First-principles data

hydroxylated α-cristobalite SiO₂(101) with 4.9 single silanols per nm², reaction O-SiH2(SiH3)* + O3 → O-SiH(SiH3)(OOOH)* (oxidant's insertion; following O-H* + Si3H8 → O-SiH2(SiH3)* + SiH4; the grafted Si is bonded to one O of the surface), 1.63 nm² surface cell / r2SCAN+rVV10 / length of the newly formed Si-O bond in the product: 1.68 Å / length of the newly formed H-O bond in the product: 0.98 Å